DFT results

| Formula | Space group | Functional | Remark | ΔE_mix vs. C2/c BaC₂N₂S₂ and C2/c SrC₂N₂S₂ [meV/atom] |
|---|---|---|---|---|
| ordered Ba₀.₅Sr₀.₅C₂N₂S₂ | No. 5 | PBE0 | doubtful: it includes the strain energy of another functional's geometry | 1.455 |